Calculated properties

With HSE, we obtain for NaGaO2 (R-3m, No. 166) (+1% equibiaxial strain in (0001)) a calculated band-gap energy of 4.87 eV.

With r²SCAN, we obtain for AuScO2 (R-3m, No. 166) a bulk modulus K of 150 GPa.

With PET-OMAD-S (machine-learned potential), we obtain for Na2CdSe2 (P3m1, No. 156) a V/N of 24.7 Å³/atom.

With HSE, we obtain for SrAuSn (P4/nmm, No. 129) a DOS within ~0.2 eV of E_F of 0.500 states/eV per atom.

With AM05, we obtain for Sn3Se2Te (C2/c, No. 15) a calculated band-gap energy of 0.00 eV.

With GGA-PBEsol, we obtain for In2AlP2As (I-4m2, No. 119) (+1.6% equibiaxial strain in (001)) a lowest zone-centre optic mode frequency (negative when imaginary) of 58.33 1/cm, an average lattice thermal conductivity at 300 K of 18.79 W/(m·K), a basal-plane (⊥ c) lattice thermal conductivity at T = 300 K of 22.06 W/(m·K) and an orientation-averaged phonon thermal conductivity at 300 K for isotopically pure material of 18.82 W/(m·K).

Calculations on BeInAlTe4 (I-4, No. 82) with rVV10 (remark: doubtful: it includes the strain energy of another functional's geometry) yield a formation energy of -0.32 eV/atom.

Calculations on LaYPd2 (P4/mmm) with GGA-PBEsol yield a (ρλ)_avg over directions of 9.277 10⁻¹⁶ Ω m², a ρ_0λ within the basal plane of 8.815 10⁻¹⁶ Ω m², a c-axis resistivity–mean free path product of 10.36 10⁻¹⁶ Ω m², a ν_VRH of 0.379, a longitudinal wave velocity of the polycrystalline aggregate of 3.770 km/s and a transverse elastic wave velocity in the polycrystal of 1.662 km/s.

With PET-OMat-S (machine-learned potential), we obtain for CsGaC2S6 (R-3) a bulk modulus K of 21 GPa.

With GW (G₀W₀@r²SCAN), we obtain for ReAlGe (P4/nmm, No. 129) a calculated lowest direct bandgap of 0.842 eV.

With r²SCAN+rVV10, we obtain for RbWF6 (R-3, No. 148) (in the unit cell of RbCrF6) (remark: doubtful: the cells may be in different spin or electronic states, so their differences needn't come from the stated change) a DOS within ~0.2 eV of E_F of 1.833 states/eV per atom.

With MACE-MPA-0 (machine-learned potential), we obtain for GdAgO (P4/nmm) a lowest zone-centre optic mode frequency (negative when imaginary) of 53.15 1/cm.